Calculated properties

Q: What does B2GP-PLYP-D3(BJ)//ωB97X-D3(BJ) give for the gas-phase ion-pair formation e⁻ + NHEt → MeCH=NH⁺ + H⁻ + e⁻ (parent molecule: ethylaminyl radical) (remark: not checked against measurements)?
A: The thermodynamic threshold (T = 0 K) is 9.97 eV.

Q: What does r2SCAN+rVV10 give for the band of the bend of OH bonded to Si (mixed with the rock of CH3 bonded to N; 2 modes per cell) at the reacting site after the step O-H* + O-Hf(C5H5)(NMe2)2* → (O)2Hf(C5H5)(NMe2)* + HNMe2 (earlier: HfCp(NMe2)3 binds at O-H and loses NMe2 as HNMe2) on amorphous SiO₂ with a surface OH density of 4.1 nm⁻² (1.5 nm² cell) (remark: such values missed their lab check in r2SCAN+rVV10; one small patch, and a learned potential made the glass; the product may have lower forms)?
A: The lowest harmonic frequency in the band is 1137 cm⁻¹, the ω_harm (highest mode of the band) is 1164 cm⁻¹, the harmonic IR band position for out-of-plane polarization is 1140 cm⁻¹ and the infrared absorption wavenumber (harmonic approx., in-plane field) is 1148 cm⁻¹.